Calculated properties

We ran DFT-r2SCAN on neutral Sc on the Pd site (14-fold site) in intermetallic Sc5RhPd4 (P4/mmm) (calculated in a cell of 40 atoms) and found that its mean outward displacement of first-shell atoms from the defect site is 0.037 angstrom and its maximum host-atom displacement is 0.230 angstrom. When HfWTi2O8 (hafnium tungsten titanium oxide) (Cmmm) is calculated with DFT-HSE06, the density of states within about 0.4 eV of the Fermi energy is 0.368 states/eV per atom. When substitutional O on the F site in SrMnF6 (strontium manganese fluoride) (R-3m) (1-in-24 replacement) is calculated with r²SCAN+rVV10 (remark: doubtful), the total spin magnetic moment of the cell is 11 Bohr magnetons and the largest single-site spin moment (m_max) is 2.558 Bohr magnetons. When a neutral S vacancy in Cd2OS (Pnma) (supercell size: 32 atoms, reference: pure elements) is calculated with DFT-r2SCAN, the energy of formation is 2.28 eV. We ran DFT-PBEsol on the bcc V(111) surface (7.7 Å thick film) and found that its density of states within about 0.2 eV of the Fermi energy is 1.492 states/eV per atom. We ran DFT-PBEsol on substitutional N on the O site in AuBiOS (Cmme) (12.5% N doping) and found that its density of states within about 0.4 eV of the Fermi energy is 0.141 states/eV per atom. When substitutional Zr on the Hf site (15-fold site) in Hf3Se (hafnium selenide) (Cmcm) (1-in-18 replacement) is calculated with DFT-PBEsol, the density of states within about 0.4 eV of the Fermi energy is 0.630 states/eV per atom. We ran DFT-HSE06 on a freestanding sheet of Re2SSeTe2 and found that its electron affinity is 3.71 eV. We ran DFT-PBEsol on TiN (titanium nitride) (P-62m) and found that its density of states within about 0.4 eV of the Fermi energy is 0.673 states/eV per atom. When a neutral Ca interstitial in CaRuO4 (I41) (24-atom cell) is calculated with DFT-r2SCAN, the maximum host-atom displacement is 0.545 angstrom. When the (100) surface of LaYSbO2 (I4mm) (7.8 Å film) is calculated with DFT-PBEsol (remark: doubtful), the density of states within about 0.2 eV of the Fermi energy is 0.237 states/eV per atom. We ran DFT-r2SCAN on substitutional Rh on the vanadium site in VSe (vanadium selenide) (P63/mmc) (1-in-18 replacement) (remark: not the ground state) and found that its substitution energy E_sub is 1.19 eV. We ran DFT-HSE06 on Cd5HgS3Te2Se (Cm) and found that its theoretical energy gap is 1.17 eV. When the intermetallic Ru7Co(11-20) surface (P-6m2) (6.7 Å thick film) is calculated with DFT-PBEsol, the surface energy per unit area is 3.68 J m-2. When neutral Sb on the In site (site 2 of 3) in In6As5Sb (C2) (supercell size: 36 atoms, reference: pure elements) is calculated with DFT-r2SCAN (remark: doubtful), the energy of formation is 1.88 eV. When the intermetallic VNi2Al(110) surface (P4/mmm) (5.6 Å thick film) is calculated with DFT-HSE06 (remark: doubtful: the cells may be in different spin or electronic states, so their differences needn't come from the stated change), the density of states within about 0.2 eV of the Fermi energy is 0.628 states/eV per atom.